Calculated properties

Task: estimate the result of a mean-field microkinetic model on r2SCAN+rVV10//rev-vdW-DF2 (worse than guessing on published processes) for thermal ALD of Ir on Ir(111) from Ir(CH2CHCH2)(CO)3, then O2 (doses: 10 Pa for 2 s then 100 Pa for 10 s, with 5 s purges) (remark: this model missed its lab check; the model has no sink for the precursor's carbon, so any that stays limits growth; unlimited, CVD-like growth from an endless supply of gas, with solid C favoured).
Answer: net growth per cycle of iridium at a deposition temperature of 200 °C 110 atoms/nm² and net growth per cycle of iridium at a deposition temperature of 400 °C 220 atoms/nm²